ordered AlSb₀.₁₂₅As₀.₈₇₅ [F4̄3m], Ru interstitial defect, alloy with ordered site occupancies
functional: DFT-r2SCAN
Bader charge of the Ru atom (defect charge +2): -0.40 e
Bader charge of the Ru atom (defect charge +1): -0.56 e
Bader charge of the Ru atom (defect charge 0): -0.71 e

α-cristobalite SiO₂(101) with a single-silanol density of 4.9 nm⁻², band of the Si-O stretch of OH bonded to Si (mixed with the motion of the slab's own bonds; bend of OH bonded to Si; 2 modes per cell) at the reacting site before the step O-SiMe3* + GaMe3 → O-GaMe2* + SiMe4 (earlier: SiMe3(NMe2) binds at O-H and loses NMe2 as HNMe2), A_cell = 1.6 nm²
functional: r²SCAN+rVV10
mean length of the stretching bonds: 1.624 Å
Cartesian force constant between the bond's two atoms (along the bond): 27.3 eV/Å²
share of the named motion in the band: 58 %